First-principles data

## Os<sub>2</sub>AlInO<sub>8</sub> (#2)
PBEsol results
mixing enthalpy with respect to P21/c OsAlO<sub>4</sub> and P21/c OsInO<sub>4</sub>: 18.66 meV atom⁻¹
polycrystalline Poisson's ratio ν (Hill average): 0.311
longitudinal sound velocity v<sub>l</sub> (polycrystalline): 6.530 km s⁻¹
transverse sound velocity v<sub>t</sub> of the polycrystalline aggregate: 3.419 km s⁻¹
Debye temperature derived from elastic moduli: 516.2 K